| compound | symmetry | method | remark | formation energy referenced to the P3m1 phases of HfZrCN and NbZrCN [meV atom⁻¹] |
|---|---|---|---|---|
| Hf2NbZr3C3N3 | #157 | r2SCAN | doubtful: it includes the strain energy of another functional's geometry | 3.465 |